Computed values

VPt₃ [P6₃/mmc, #194] by PBEsol+DMFT → maximum PM-phase persistent d-shell moment 0.654 Bohr magnetons, max. d-shell μ_inst 1.971 Bohr magnetons, mass enhancement m*/m 1.301
PtMn [P4/mmm, #123], (100) plane strained biaxially by +3% by PBEsol+DMFT → maximum PM-phase persistent d-shell moment 3.851 Bohr magnetons, max. d-shell μ_inst 3.968 Bohr magnetons
RhAl [P2₁3, #198] by PBEsol+DMFT → maximum PM-phase persistent d-shell moment 0.021 Bohr magnetons, max. d-shell μ_inst 1.125 Bohr magnetons, mass enhancement m*/m 1.078
Co₇RhNi₂ [P3m1, #156] by PBEsol+DMFT → maximum PM-phase persistent d-shell moment 1.043 Bohr magnetons, max. d-shell μ_inst 1.692 Bohr magnetons, mass enhancement m*/m 2.265
Mo₂CrMn₃ [R3̄m, #166] by PBEsol+DMFT → maximum PM-phase persistent d-shell moment 0.460 Bohr magnetons, max. d-shell μ_inst 2.032 Bohr magnetons, mass enhancement m*/m 1.396
CaRuO₄ [I4₁/amd, #141] by PBEsol+DMFT → maximum PM-phase persistent d-shell moment 1.232 Bohr magnetons, max. d-shell μ_inst 1.926 Bohr magnetons
MnCo₄Ni [P2/m, #10], at the lattice parameters of MnCo₄Pd by PBEsol+DMFT → maximum PM-phase persistent d-shell moment 3.590 Bohr magnetons, max. d-shell μ_inst 3.738 Bohr magnetons
Zr₄NiPdP₂ [Pm, #6] by PBEsol+DMFT → maximum PM-phase persistent d-shell moment 0.058 Bohr magnetons, max. d-shell μ_inst 1.053 Bohr magnetons, mass enhancement m*/m 1.044
Ru₂NiAl₂ [I4mm, #107] by PBEsol+DMFT → maximum PM-phase persistent d-shell moment 0.278 Bohr magnetons, max. d-shell μ_inst 1.500 Bohr magnetons, mass enhancement m*/m 1.358
Mg₆MnAs₂ [P6̄2m, #189], ε = +1.5% along [0001], all other strain components zero by PBEsol+DMFT → maximum PM-phase persistent d-shell moment 3.156 Bohr magnetons, max. d-shell μ_inst 3.280 Bohr magnetons
VNb₂TiN₄ [P3m1, #156] by PBEsol+DMFT → maximum PM-phase persistent d-shell moment 0.195 Bohr magnetons, max. d-shell μ_inst 1.687 Bohr magnetons, mass enhancement m*/m 1.203
LiCrS₂ [P3̄m1, #164], at the lattice parameters of LiCrSe₂ by PBEsol+DMFT → maximum PM-phase persistent d-shell moment 3.140 Bohr magnetons, max. d-shell μ_inst 3.342 Bohr magnetons